thallium(I) selenite (Cc) | optB86b-vdW | density: 7.27 g/cm³
Be2Tc (P-62m) | r2SCAN | density: 5.91 g/cm³ | energy above competing phases: 781 meV/atom | cohesive energy: 4.26 eV/atom | states at Fermi level: 0.63 per eV per atom
CdZnSe2 (P3m1) | r2SCAN+rVV10 | density: 5.51 g/cm³ | cohesive energy: 2.86 eV/atom
Cl6Cs2InY (Fm-3m) | r2SCAN+rVV10 | density: 3.23 g/cm³ | energy above competing phases: 50 meV/atom | cohesive energy: 3.89 eV/atom